{"compound": "B2 YZn", "system": "ε_biax = -1% in the (111) plane", "method": "PET-MAD-S 1.6 (machine-learned potential)", "energy relative to the unstrained cell [meV/atom]": 1.694, "mean in-plane stress, positive in tension [GPa]": -1.242}
{"compound": "ordered MgS₀.₅Se₀.₂₅Te₀.₂₅", "space_group": "P3m1", "system": "-4.5% biaxial (0001) strain at constant perpendicular cell length", "method": "PBE", "energy relative to the unstrained cell [meV/atom]": 39.21, "mean in-plane stress, positive in tension [GPa]": -5.729}
{"compound": "ordered Ge₀.₂₅Si₀.₇₅", "space_group": "P4̄m2", "system": "ε_biax = -1.5% in the (001) plane", "method": "GFN1-xTB (tight binding)", "energy relative to the unstrained cell [meV/atom]": 4.088, "mean in-plane stress, positive in tension [GPa]": -1.945}
{"compound": "ordered Tl₃Si₀.₅Ge₀.₅F₇", "space_group": "Cmmm", "system": "+2.4% biaxial (100) strain at constant perpendicular cell length", "method": "PET-OMat-S (machine-learned potential)", "energy relative to the unstrained cell [meV/atom]": 4.017, "mean in-plane stress, positive in tension [GPa]": 1.369}